DFT results

Task: estimate the vdW-DF2 result for Ge5Si5Sn4 (space group R3m) (-2% biaxial strain in the (0001) plane).
Answer: strain energy Es 8.234 meV atom⁻¹ and avg. in-plane stress (+ = tension) -2.346 GPa